Calculated properties

Within r2SCAN+rVV10, Al3InPAsSb2 (Amm2) (remark: doubtful: it includes the strain energy of another functional's geometry) is found to have a formation enthalpy of -0.33 eV per atom.
Within LDA, ZnBeS2 (Pmc2_1) (remark: doubtful: it includes the strain energy of another functional's geometry) is found to have a formation enthalpy of -1.02 eV per atom.
Ga4In4Se7Te (Pm) was studied in rVV10, where its formation enthalpy equals -0.47 eV per atom.
Within PBEsol, NbScC2 (P6_3/mmc) is found to have a formation enthalpy of -0.60 eV per atom.
Cu2Mg2Sr3As4 (P-3m1) was studied in OFR2 (remark: doubtful: it includes the strain energy of another functional's geometry), where its formation enthalpy equals -0.95 eV per atom.
Within PBEsol, Y3PdCu2 (P4/mmm) is found to have a formation enthalpy of -0.43 eV per atom.
Rh4TiMg3 (R-3m) was studied in r²SCAN, where its formation enthalpy equals -0.69 eV per atom.
Mo3S2Se4 (Cm) was studied in MACE-MPA-0+D3(BJ) (machine-learned potential), where its formation enthalpy equals -0.79 eV per atom.